Simulation summary

Calculations on Ni5IrCu2 [Immm] with r2SCAN yield a Fermi-level density of states g(E_F) in the presence of SOC of 0.96 per eV per atom and a cohesive energy E_c including the spin-orbit interaction of 4.59 eV atom⁻¹.
With r2SCAN, we obtain for Cs2Mg(H2P2O7)2·2H2O [P-1, #2] a ⟨V_Bader⟩(Cs) of 35.9 Å^3, a ⟨V_Bader⟩(Mg) of 4.7 Å^3, a ⟨V_Bader⟩(H) of 1.5 Å^3, a ⟨V_Bader⟩(P) of 2.9 Å^3 and a ⟨V_Bader⟩(O) of 17.5 Å^3.
With r²SCAN+U, we obtain for Bi2NiO6 [P42/mnm, #136] a largest magnetic moment from the spin density integrated over an atomic sphere of 1.69 μ_B and an energy of the most stable non-altermagnetic spin configuration with respect to the most stable altermagnetic one of -15 meV per magnetic atom.
With r2SCAN, we obtain for Y2ScZrO [P4/mmm] an average interband dielectric loss factor ε″ over the 800–2500 nm band of 26.
With r2SCAN, we obtain for Sc8PSe3S3 [R-3m, #166] a principal EFG component V_zz at the P site of -0.24 ×10²¹ V/m², a η_Q(P) of 0.00, a principal EFG component V_zz at the Se site of -2.60 ×10²¹ V/m², a η_Q(Se) of 0.36, a principal EFG component V_zz at the S site of 0.54 ×10²¹ V/m² and a η_Q(S) of 0.25.
Calculations on TiTaRh6 [P4/mmm, #123] with r2SCAN yield a K_0 of 270 GPa.
Calculations on Tl3Sc3HfSe8 [R-3m, #166] with r²SCAN+rVV10 yield a computed direct band gap with SOC of 0.66 eV.
With r²SCAN+U, we obtain for MnCr(PO4)2 [P1, #1] a nearest-neighbour P–O distance of 1.49 angstrom, a nearest-neighbour Mn–O distance of 1.85 angstrom and a nearest-neighbour Cr–O distance of 1.89 angstrom.
With r²SCAN+rVV10, we obtain for SrGa2Te4 [Cccm, #66] a Te 5p-band center vs. VBM (occupied states) of -1.92 eV.
Calculations on Y2W3Si4 [P21/c, #14] with r2SCAN yield a mean net atomic charge of Y from Bader analysis of 1.56 e, a mean net atomic charge of W from Bader analysis of 0.11 e and a mean net atomic charge of Si from Bader analysis of -0.86 e.
Calculations on Ta2MoTe6 [C2/m, #12] with r²SCAN+rVV10 yield a Fermi-level density of states g(E_F) in the presence of SOC of 0.27 per eV per atom.
With r²SCAN+rVV10, we obtain for CsUSe2 [R-3m, #166] a perceptual lightness L* of 44, an a* of 0.00, a CIELAB yellow-blue coordinate b* of -11 and a CIELAB chroma of 11.
With r2SCAN, we obtain for Cu2InSeS2 [Cc] a Cu 3d partial density of states at the Fermi level per eV per Cu atom of 0.60, an In 5s partial density of states at the Fermi level per eV per In atom of 0.013, an In 5p partial density of states at the Fermi level per eV per In atom of 0.046, a Se 4p partial density of states at the Fermi level per eV per Se atom of 0.71 and a S 3p partial density of states at the Fermi level per eV per S atom of 0.40.
With r²SCAN+rVV10, we obtain for C5H6F6O2 [P1, #1] an electron effective mass along a direction 39° from the reciprocal axis c* of 0.84 m₀, an effective electron mass at 3° to the a direction of 0.94 m₀ and a m_e* at 39° from b of 6.6 m₀.
With r²SCAN+rVV10, we obtain for C16H14Cu2I2N4S2 [P21/c, #14] a computed E_g^dir of 1.50 eV and a computed electronic band gap E_g with SOC included of 1.47 eV.
Calculations on Zr2VPdN [P4/mmm, #123] with r2SCAN yield an ε_1 at 633 nm of 5.3 and an imaginary part of the dielectric function at 633 nm of 21.